{"compound": "(010)-oriented SnGe2 surface", "space_group": "Imm2", "system": "19.3 Å layer with hydrogen surface passivation", "method": "PET-OMat-S (machine-learned potential)", "surface energy relative to the bulk and H2 molecules [J/m²]": 0.357}
{"compound": "(111)-oriented α-Ge surface", "system": "16.4 Å layer with hydrogen surface passivation", "method": "PBE+rVV10L", "remark": "doubtful: it includes the strain energy of another functional's geometry", "surface energy relative to the bulk and H2 molecules [J/m²]": 0.408}
{"compound": "(110)-oriented zinc-blende Si0.5Ge0.5 surface", "space_group": "F-43m", "system": "6.0 Å layer with hydrogen surface passivation", "method": "SevenNet-l3i5 (machine-learned potential)", "surface energy relative to the bulk and H2 molecules [J/m²]": 0.279}
{"compound": "(11-20)-oriented ordered Sn0.25Si0.25Ge0.5 surface", "space_group": "R3m", "system": "4.2 Å layer with hydrogen surface passivation", "method": "DFT (PBE)", "surface energy relative to the bulk and H2 molecules [J/m²]": 0.251}